[r2SCAN+rVV10] amorphous InGaZnO₄ surface with 6.9 OH groups per nm², band of the Si-O stretch of O bonded to Ga and Si (mixed with the Ga-O stretch of O bonded to Ga and Si; one mode per cell) at the reacting site before the step O-SiH2(NHtBu)* + H2O → O-SiH2(OH)* + tBuNH2 (earlier: SiH2(NHtBu)2 binds at O-H and loses NHtBu as tBuNH2), 1.2 nm² surface cell (remark: not checked against measurements; one small patch, and a learned potential made the glass): integrated IR absorption intensity per cell, polarised along the surface normal = 11 km/mol
[r2SCAN+rVV10] Q³ α-cristobalite SiO₂(101) surface (4.9 SiOH nm⁻²), band of the Si-O stretch of OH bonded to Hf and Si (one mode per cell) at the reacting site after the step O-H* + Hf(OMe)4 → O-Hf(OMe)3* + MeOH, 1.6 nm² surface cell (remark: not checked against measurements; the product may have lower forms): integrated IR absorption intensity per cell, polarised along the surface normal = 44 km/mol
[GGA-PBEsol] (001) face of silicon (2×1 structure, rest of the surface covered with H), band of the antisymmetric Si-H stretch of SiH3 bonded to Si (mixed with the antisymmetric Si-H stretch of SiH3 bonded to C; one mode per cell) at the reacting site after the step Si2H6(g) → SiH3* + SiH3* (at the two atoms of one dimer (bare Si and bare C)), 2.4 nm² surface cell (remark: not checked against measurements; the product may have lower forms; rough, from few k-points): per-cell infrared absorption intensity summed over x and y in the surface plane = 63 km/mol
[r2SCAN+rVV10] hydroxylated MgO(111) at a bridging-OH coverage of 13.1 per nm², band of the umbrella of CH3 bonded to N (6 modes per cell) at the reacting site after the step O-H* + Hf(NMe2)4 → O-Hf(NMe2)3* + HNMe2, 0.9 nm² surface cell (remark: not checked against measurements; the product may have lower forms): integrated IR absorption intensity per cell, polarised along the surface normal = 0.7 km/mol
[r2SCAN+rVV10] clean Cu(111), band of the Cu-S stretch of S bonded to C and two Cu (mixed with the skeletal bend at S bonded to C and two Cu; skeletal bend at CH2 bonded to C and S; one mode per cell) at the reacting site after the step EtSH → SEt* + H* (EtSH dissociates at a bond to H), 0.9 nm² surface cell (remark: not checked against measurements; the product may have lower forms): integrated IR absorption intensity per cell, polarised along the surface normal = 1.2 km/mol
[r2SCAN+rVV10] bare Mo(110), band of the symmetric Mo-C stretch of CH bonded to two C and Mo (one mode per cell) at the reacting site after the step aniline → NHPh* + H* (aniline dissociates at a bond to H), 1.1 nm² cell (remark: not checked against measurements; the product may have lower forms): integrated IR absorption intensity per cell, polarised along the surface normal = 0.6 km/mol
[rev-vdW-DF2] clean Ru(0001), band of the symmetric C-H stretch of CH3 bonded to three Ru (one mode per cell) at the reacting site after the step SiMe3* → SiMe2* + Me* (earlier: SiMe3(NMe2) dissociates at its bond to NMe2), 1.0 nm² surface cell (remark: not checked against measurements; the product may have lower forms): integrated IR absorption intensity per cell, polarised along the surface normal = 0.2 km/mol
[r2SCAN+rVV10] GaAs(110) with all Ga on-top sites singly occupied by OH and all As on-top sites by H, band of the torsion of OH bonded to Ga (the 2nd highest in wavenumber of 3 such; one mode per cell) at the reacting site after the step O-H* + MoO2Cl2 → O-MoO2Cl* + HCl, 1.4 nm² surface cell (remark: not checked against measurements; the product may have lower forms): integrated IR absorption intensity per cell, polarised along the surface normal = 9.9 km/mol
[r2SCAN+rVV10] TiN(111), with a full layer of O in the places of the next N, and H on one O in three, band of the symmetric Si-C stretch of CH3 bonded to Si (one mode per cell) at the reacting site after the step O-H* + SiMe3(NMe2) → O-SiMe3* + HNMe2, 0.9 nm² cell (remark: not checked against measurements; an idealized termination; the product may have lower forms): integrated IR absorption intensity per cell, polarised along the surface normal = 2.4 km/mol
[rev-vdW-DF2] clean Ir(111), band of the scissor of CH2 bonded to two C (2 modes per cell) at the reacting site after the step Ru(EtCp)2 → C14H17Ru* + H* (Ru(EtCp)2 dissociates at a C-H bond of an ethyl's CH3), 1.0 nm² surface cell (remark: not checked against measurements; the product may have lower forms): integrated IR absorption intensity per cell, polarised along the surface normal = 1.4 km/mol
[r2SCAN+rVV10] hydroxylated m-HfO₂(1̄11) with 2.3 terminal and 2.3 bridging OH groups per nm², band of the Hf-O stretch of O bonded to three Hf and Si (one mode per cell) at the reacting site after the step O-H* + SiCl4 → O-SiCl3* + HCl, 1.3 nm² surface cell (remark: not checked against measurements; the product may have lower forms; less sure, as it couples to atoms that were held): integrated IR absorption intensity per cell, polarised along the surface normal = 2.0 km/mol
[rev-vdW-DF2] surface-hydroxylated α-Al₂O₃(0001) with bridge-bonded OH at an areal density of 15.3 nm⁻², band of the symmetric Hf-O stretch of O bonded to two Al and Hf (mixed with the skeletal bend at Al bonded to six O; bend of OH bonded to two Al and Hf; one mode per cell) at the reacting site before the step O-H* + (O)2HfCl2* → (O)3HfCl* + HCl (earlier: HfCl4 binds at O-H and loses Cl as HCl, then the grafted group loses Cl as HCl to another O-H), 1.4 nm² surface cell (remark: not checked against measurements): integrated IR absorption intensity per cell, polarised along the surface normal = 34 km/mol
[GGA-PBEsol] bare (0001) facet of β-phase Si₃N₄, band of the N-C stretch of CH2 bonded to C and N (mixed with the N-C stretch of CH3 bonded to N; the highest in wavenumber of 4 such; one mode per cell) at the reacting site after the step Hf(NEtMe)4 → Hf(NEtMe)3* + NEtMe*, 1.5 nm² surface cell (remark: not checked against measurements; the product may have lower forms): integrated IR absorption intensity per cell, polarised along the surface normal = 0.8 km/mol